monoclinic Br1 F1 Pd1 (P2/c, No. 13); r2SCAN, of the electrons alone; linear birefringence: 0.739; refr. index: 2.661